- RaBi2O6 in P-31m: PET-MAD-S 1.6 (machine-learned potential) min. optical phonon freq. at Γ (imag. as negative) 83.43 cm^-1
- ordered W0.5Mo0.5 in Fd-3m: hybrid DFT (HSE06) (remark: doubtful: it includes the strain energy of another functional's geometry) ΔE (vs. Cmmm phase) 5.01 meV per atom
- Hf4AgGa in I422: DFT (PBEsol) resistivity ρ at 300 K 107.7 μΩ cm
- ScAlNAs in R3m, keeping the GaAlNAs lattice: rev-vdW-DF2 average DOS within approximately ±0.2 eV of the Fermi level 0.175 states/eV per atom
- InAl5As6 in P3m1: LAK calculated smallest valence-to-conduction band gap at the same k-point 1.868 eV
- BaClBr in P4/nmm: DFT (PBEsol) cell volume per atom 33.9 Å³/atom
- ZrPtSe2Te2 in P3m1: TASK calculated energy gap 0.00 eV
- AlInGaBAs4 in Pm, at 3 GPa: hybrid DFT (HSE06) (remark: without LO-TO splitting) maximum zone-center phonon frequency (no LO-TO splitting) 606 cm^-1
- ZrGeO4 in Cmmm, -0.75% biaxial strain in the (010) plane: DFT (r2SCAN) strain energy per atom 2.981 meV per atom, average in-plane normal stress (+ tensile, − compressive) -5.311 GPa
- Cu2GaBTeSe3 in P1: PET-MAD-S 1.6 (machine-learned potential) bulk modulus B 69 GPa
- GeBi4Te7 in P-3m1, -3% biaxial strain in the (0001) plane: DFT-LDA strain energy per atom 14.31 meV per atom, average in-plane normal stress (+ tensile, − compressive) -2.475 GPa
- Re2GaC in R3m: optB86b-vdW calculated energy gap 0.00 eV